{"formula": "TaW2Mo4", "sg": "I4mm, #107", "case": "(110) face, 8.9-Å-thick slab", "xc": "HSE06", "calculated bandgap energy [eV]": 0.00}
{"formula": "L10 VPt", "case": "(101) face, 19.8-Å-thick slab", "xc": "HSE06", "calculated bandgap energy [eV]": 0.00}
{"formula": "Ba2InPbP", "case": "(010)-oriented film, film thickness ~10 Å, plane indexed on the ordered lattice", "xc": "HSEsol", "calculated bandgap energy [eV]": 0.42}
{"formula": "Ta2CSeS", "sg": "P2/m, #10", "xc": "HSE06+D3(BJ)", "calculated bandgap energy [eV]": 0.00}
{"formula": "MgSc4Al5", "sg": "P4/mmm, #123", "xc": "HSE06", "calculated bandgap energy [eV]": 0.00}
{"formula": "RuB", "sg": "P63/mmc, #194", "case": "(10-10) face, 9.8-Å-thick slab", "xc": "r2SCAN", "calculated bandgap energy [eV]": 0.00}
{"formula": "Cs2PdBi2", "sg": "Cmcm", "case": "(010) surface, 22.7 Å film", "xc": "HSE06", "calculated bandgap energy [eV]": 0.95}
{"formula": "HgZnS2", "case": "(110) film, about 8 Å thick (on the ordered crystal's own axes), with Te for the outermost S", "xc": "PBEsol", "calculated bandgap energy [eV]": 1.41}
{"formula": "Hf3MnN", "sg": "Cmcm", "case": "(110) surface, 12.4 Å film", "xc": "r2SCAN", "remark": "doubtful", "calculated bandgap energy [eV]": 0.00}
{"formula": "ordered InTa0.5Nb0.5O4", "sg": "P2, #3", "xc": "r2SCAN+rVV10", "calculated bandgap energy [eV]": 3.87}
{"formula": "Sc3In2Se6", "case": "(010)-oriented film, approximately 12 Å thick, indexed in the ordered unit cell, with Al on the outermost In sites", "xc": "HSE06", "calculated bandgap energy [eV]": 0.00}
{"formula": "PtAu", "sg": "P63/mmc", "case": "(10-10) surface, 14.5 Å film", "xc": "HSE06", "calculated bandgap energy [eV]": 0.00, "experimental value": "bulk Au0.5Pt0.5 (alloy): band gap 0 eV (metallic, no gap)"}
{"formula": "CmPd3", "sg": "Pm-3m", "case": "(111) surface, 9.4 Å film", "xc": "r2SCAN", "remark": "not the ground state", "calculated bandgap energy [eV]": 0.00}
{"formula": "MgScNiCu", "sg": "F-43m", "xc": "HSEsol", "calculated bandgap energy [eV]": 0.00}
{"formula": "BeZnTe2", "sg": "I-42d, #122", "xc": "vdW-DF-cx", "calculated bandgap energy [eV]": 1.98}
{"formula": "In2SiS2Se", "sg": "P-1", "xc": "HISS", "calculated bandgap energy [eV]": 1.84}